Computed values

crystal & symmetry & system & method & remark & result \\
\hline
Mg4Ta2O9 & P3c1 & - & MACE-MPA-0 (machine-learned potential) & - & formation energy -3.0 eV/atom \\
3R beta-CuCNS & R3m & - & SCAN & - & formation energy 0.1 eV/atom \\
CdZn$_{2}$Te$_{3}$ & P3m1 & - & LDA & doubtful: it includes the strain energy of another functional's geometry & formation energy -0.4 eV/atom \\
FeCo$_{4}$Pt$_{8}$ & C2/m & at a pressure of 8 GPa & r2SCAN & doubtful: the average over energy may be far from the value at the Fermi level itself, and can even change the other way & DOS within ~0.4 eV of E$_{F}$ 0.719 states/eV per atom \\